Zr2Ti2GeSi (space group P4mm), -1% biaxial strain in the (001) plane | PET-OMat-S (machine-learned potential) | energy relative to the unstrained structure 2.516 meV atom⁻¹ | ⟨σ∥⟩ (tension positive) -2.265 GPa
HfZrGe2O8 (space group Cmmm) | LDA | CBM effective mass 0.37 m_e
Cu5AuIn2 (space group #139) | optB88-vdW | V/N 15 Å³ per atom
ordered K0.5Na0.5MgAs (space group #99) | PBEsol | CBM effective mass 0.12 m_e
LiPd5As (space group #123) | OFR2 (remark: doubtful) | electronic density of states near the Fermi level (within about 0.2 eV) 0.459 states/eV per atom
WNb2C3 (space group #8) | r²SCAN | mean Nb-site bond distance (CN = 6) 2.262 angstrom
Sr2Sn (space group #225) | PET-OMAD-S (machine-learned potential) | polycrystalline P-wave velocity 3.218 km/s | polycrystalline transverse sound velocity 1.602 km/s | Debye temperature from elastic wave velocities 154.9 K
CsSrIrH6 (space group #216) | PET-OMat-S+D3(BJ) (machine-learned potential) | bulk modulus K 32 GPa
PbZn3Se2Te2 (space group #8) | PBEsol | ρ 6.137 g cm⁻³ | mean NN distance 2.554 angstrom | lattice parameter a 15.48 angstrom | cell parameter along the b axis 4.170 angstrom | c 7.227 angstrom | lattice parameter β (conventional cell) 108.8 degrees
HfSn2GeO8 (space group #47) | r²SCAN | hole effective mass (harmonic mean over directions) 1.807 m_e
ordered Zn0.5Cd0.5S0.5Se0.5 (space group #8), +0.5% isotropic strain within the (001) plane | PBEsol | lowest zone-centre optic mode frequency (negative when imaginary) 40.90 1/cm
M'-GdTaO4, shear strain of +3% between the [010] and [100] directions | OFR2 | maximum site-projected spin moment 6.649 μ_B
Pb2HgSn3Se6 (space group #12) | HSE06 | calculated bandgap 0.5 eV
ordered Rb0.5K0.5NaSe0.75S0.25 (space group #107) | PBEsol | CBM effective mass 0.25 m_e
Al2HfN (space group #71) | r²SCAN+D3(BJ) | V/N 14 Å³ per atom
MgGa2Se2Te2 (space group #5), -1% isotropic strain within the (100) plane | DD-RSH-CAM | calculated bandgap 2.7 eV
IrAsTe (space group Pmn21), +2% biaxial strain in the (100) plane, other dimensions held | PBEsol (remark: without LO-TO splitting) | highest Γ-point phonon frequency 250 1/cm
HgSiF6 (space group #148) | HLE16 | calculated direct band gap 4.918 eV
Au2In2SeS3 (space group Cm) | HSE06 | mean In-site bond distance (CN = 4) 2.561 angstrom
ordered CdS0.75Se0.25 (space group #156) | r²SCAN | ρ 4.946 g cm⁻³ | mean NN distance 2.558 angstrom | lattice parameter a 4.203 angstrom | c 13.71 angstrom | mean Cd-site bond distance (CN = 4) 2.574 angstrom
ordered SnS0.2Se0.6Te0.2 (space group #160) | LDA | V/N 26 Å³ per atom
Li2TlAsO4 (space group #121) | PBEsol (remark: without LO-TO splitting) | highest Γ-point phonon frequency 755 1/cm
Cs2RbAuC4N4 (space group Cc) | PBEsol | bulk modulus K 14 GPa
CoAl2 (space group #225) | vdW-DF-C09 | elastic constant C44 46.22 GPa | Hill-averaged Poisson ratio 0.316 | polycrystalline P-wave velocity 6.737 km/s | polycrystalline transverse sound velocity 3.496 km/s | Debye temperature from elastic wave velocities 473.3 K
AuPbBi (space group #156), lattice fixed to that of AuSnBi | PBEsol | electronic density of states near the Fermi level (within about 0.2 eV) 0.470 states/eV per atom | mean magnitude of the group velocity on the Fermi surface 10.87 10⁵ m/s
LiI (space group P-3m1), -0.5% uniaxial strain along [1-100] | vdW-DF2 | lowest zone-centre optic mode frequency (negative when imaginary) 45.77 1/cm
ordered Ga0.5Al1.5PBi (space group #160) | N12 | lowest zone-centre optic mode frequency (negative when imaginary) 29.05 1/cm
defect chalcopyrite ZnAl2Te4 | HSE06@PBE | calculated bandgap 2.2 eV
Ga4NP2Sb (space group P-4m2) | HSE03 | elastic constant C33 126.8 GPa | elastic constant C44 60.00 GPa | Hill-averaged Poisson ratio 0.258 | Vickers hardness (empirical model) 7.733 GPa | polycrystalline P-wave velocity 5.573 km/s | polycrystalline transverse sound velocity 3.184 km/s
TiRuAl2 (space group F-43m), +2.4% biaxial strain in the (001) plane | PBEsol | V/N 14 Å³ per atom
Rh2ZnGa (space group #123) | PBEsol+DMFT | largest screened d-shell local moment in the paramagnetic phase 0.030 μ_B | largest instantaneous d-electron local moment 1.122 μ_B | effective mass enhancement 1.119
ordered MgSe0.75Te0.25 (space group #8) | r²SCAN | static εr 7